DFT results

compound & theory & remark & segregation energy referenced to the solute's lowest-energy site in bulk Mo (negative values favor segregation) [eV] \\
\hline
grain boundary diffusion of Zn in bcc Mo along the Σ5(210)[001] symmetric tilt boundary & RPBE & the same calculation in r2SCAN missed its lab check & -0.52 \\